Compound & Space group & Theory & Result & measured \\
\hline
LiFeP & P4/nmm & PBE & largest atomic moment 0.34 μB; magnetisation 0.00 T; size of the spin polarisation at Fermi level 0.0 %; lead of parallel spins over the best other order -1 meV per magnetic atom & - \\
Sc4NiSi5 & Pmmn & PBE & calculated band gap 0.00 eV & - \\
Cs2NiP2 & Cmcm & HSE06 with spin-orbit coupling & calculated band gap 1.63 eV & - \\
LiAgBe4 & F-43m & r2SCAN & energy of formation -0.04 eV per atom & - \\
SmAg3In2 & R3m & r2SCAN & energy of formation -0.20 eV per atom & - \\
V2O3 & Cmc2_1 & PBE & energy of formation -2.06 eV per atom & V2O3 (R-3c): formation enthalpy = -1228 kJ/mol, or -2.545 eV/atom (298 K) \\
Y2Ga3Ge & Pmm2 & r2SCAN & bulk modulus 85 GPa & - \\
Ba3Sc2O5Cl2 & I4/mmm & HSE06 & calculated least direct gap 5.47 eV & - \\
Sc3NiC4 & Immm & r2SCAN & net moment 0.00 μB per atom & - \\
double perovskite Ba2GdRuO6 & - & r2SCAN & volume 14.9 Å³ per atom & - \\
Ce3ThO8 & Cmmm & r2SCAN & density 7.87 g/cm³; energy above competing phases 7 meV/atom; cohesive energy 7.21 eV/atom & - \\
UTcB4 & Cmmm & r2SCAN & density 10.23 g/cm³; states at Fermi level 0.25 per eV per atom & - \\